{"compound": "SiO2(101) (α-cristobalite, 4.9 single silanols/nm²)", "system": "band of the bend of OH bonded to Mg and Si (one mode per cell) at the reacting site after the step O-SiMe3* + MgCp2 → O-Mg(C5H5)* + Si(C5H5)Me3 (earlier: SiMe3(NMe2) binds at O-H and loses NMe2 as HNMe2), 1.6 nm² cell", "method": "rev-vdW-DF2", "remark": "not checked against measurements; the product may have lower forms", "infrared intensity (per cell, field normal to the surface) [km/mol]": 48}